Calculated properties

| Crystal | Case | Functional | Remark | Result |
|---|---|---|---|---|
| halite-structure MgO with 1 Al plus 1 Li on the Mg sublattice, 16 formula units per cell | space group I4/mmm, lowest-energy configuration sampled, fully relaxed at zero pressure | r2SCAN+rVV10 | not checked against measurements | normalized projection of the VBM onto O atoms 0.98; O contribution to the conduction band minimum 0.50; Mg contribution to the conduction band minimum 0.42; Al contribution to the conduction band minimum 0.05 |
| SrZrO₃ perovskite (2 Y_Zr + 1 O vacancy per 8 f.u.) | min-energy config. found, stress = 0, SG Pm | r2SCAN+rVV10 | not checked against measurements | normalized projection of the VBM onto O atoms 0.89; normalized projection of the VBM onto Y atoms 0.07; Y contribution to the conduction band minimum 0.49; Sr contribution to the conduction band minimum 0.26; O contribution to the conduction band minimum 0.24 |
| Be-doped rock-salt CaO (4 Be replacing Ca in 16 formula units) | stress-free P1 structure, one SQS configuration | r2SCAN+rVV10 | not checked against measurements | normalized projection of the VBM onto O atoms 0.94; normalized projection of the VBM onto Ca atoms 0.06; Ca contribution to the conduction band minimum 0.63; O contribution to the conduction band minimum 0.27; Be contribution to the conduction band minimum 0.10 |
| perovskite-phase PbTiO₃ | (111) thin film, 0% in-plane biaxial strain, Cm symmetry | r2SCAN+rVV10 | not checked against measurements | normalized projection of the VBM onto O atoms 0.66; normalized projection of the VBM onto Pb atoms 0.33; Ti contribution to the conduction band minimum 0.96 |